First-principles data

Ag1 As2 In3 S2 (P-4m2, #115), P = 3 GPa by MACE-MPA-0 (machine-learned potential) (remark: without LO-TO splitting) -> top zone-centre optical mode 283 1/cm
Al1 Cd1 N3 Si1 (P2_1, #4), (100) plane strained biaxially by +3% by HSEsol -> softest optical mode frequency at q = 0 (negative if unstable) 111.9 1/cm